Computed values

- Cu<sub>2</sub>BeSiSe<sub>4</sub> in I-4: r2SCAN ΔE<sub>f</sub> -0.51 eV atom⁻¹
- Ga<sub>12</sub>O<sub>17</sub>(OH) in Cm: r2SCAN density 5.77 g/cm3, cohesive energy 4.79 eV atom⁻¹, D(E<sub>F</sub>) 0.036 per eV per atom
- Ta<sub>6</sub>Si<sub>2</sub>O<sub>11</sub> in P-3m1: HSE06 computed energy gap 0.95 eV
- Sr<sub>8</sub>Ni<sub>7</sub>H<sub>24</sub> in Pm-3m, wavelength: 555, thickness: 200: PBEsol, for the best-conducting or the mean polarisation (remark: above a zero of ε1 at 1.90 eV that is too damped to count) lowest plasmon energy for the electric field along the most conductive direction or averaged over directions 12.58 eV
- FePd<sub>6</sub> in C2/m: r2SCAN density 11.26 g/cm3, decomposition energy (negative if stable) 10 meV/atom, cohesive energy 4.29 eV atom⁻¹, D(E<sub>F</sub>) 0.74 per eV per atom
- Sn<sub>2</sub>Ge in P4<sub>2</sub>/ncm, temperature: 300: r2SCAN r2SCAN Boltzmann-transport lattice thermal conductivity κ<sub>l</sub> along the best-conducting direction at room temperature 15.66 W m-1 K-1, directionally averaged lattice thermal conductivity κ<sub>l</sub> at room temperature for a monoisotopic composition (Peierls–Boltzmann equation, r2SCAN) 15.35 W m-1 K-1, r2SCAN BTE 4ph share of heat-carrying phonon scattering at room temperature 11.1 %, Λ at κ<sub>cum</sub>/κ<sub>L</sub> = 0.5 (r2SCAN phonon BTE, 300 K) 544.3 nm, r2SCAN phonon thermal conductivity in the a direction at room temperature from Boltzmann transport theory 15.66 W m-1 K-1, b-axis κ<sub>l</sub> at room temperature obtained by solving the BTE with the r²SCAN functional 15.66 W m-1 K-1
- Bi<sub>3</sub>Te<sub>2</sub>S<sub>2</sub> in C2/m: r²SCAN+rVV10 ΔE<sub>f</sub> -0.20 eV atom⁻¹
- AgNiCoO<sub>4</sub> in P2/c: r2SCAN density 5.82 g/cm3, decomposition energy (negative if stable) -13 meV/atom, cohesive energy 4.34 eV atom⁻¹
- NaCl-type zirconium monoarsenide: r²SCAN+rVV10 second-largest principal plasma energy ħω_p as a fraction of the largest 1, solar absorptance of a flat surface 44 %, daylight transmittance at a film thickness of 10 nm 39 %, plasmonic quality factor −ε<sub>1</sub>/ε<sub>2</sub> at 633 nm 0.00, spectral reflectance at 633 nm 35 %, reflectance contrast between polarisations at 633 nm 0 points
- BiCuVO5 in P212121: r2SCAN G 24 GPa, Young's modulus of elasticity 62 GPa
- Zn<sub>4</sub>Si in I4/m: r2SCAN square root of the Fermi-surface average of v_F² 14.86 10⁵ m/s, Drude plasma frequency for E ∥ a 9.97 eV, b-axis plasma frequency 9.97 eV, c-axis plasma frequency 10.27 eV
- Ti<sub>6</sub>CrFe<sub>14</sub>AlSi<sub>6</sub> in R-3: r2SCAN average volume per atom 11.2 Å³ per atom